First-principles data

a mean-field microkinetic model on optB88-vdW//rev-vdW-DF2 (worse than guessing on published processes) run on thermal ALD cycle Ru(CO)5 → purge → Al(CH3)3 → purge for RuAl on the Al-terminated (100) surface of RuAl, doses: 10 Pa for 2 s then 100 Pa for 10 s, with 5 s purges (remark: this model missed its lab check; growth from the precursor alone may be false; the model has no sink for the precursor's carbon, so any that stays limits growth; unlimited, CVD-like growth from an endless supply of gas, off the film's composition, with solid C favoured; the co-reactant alone keeps depositing its own metal) finished: net Al deposition per ALD cycle at 400 °C = 2.9 atoms/nm², net Ru deposition per ALD cycle at 400 °C = 0.20 atoms/nm²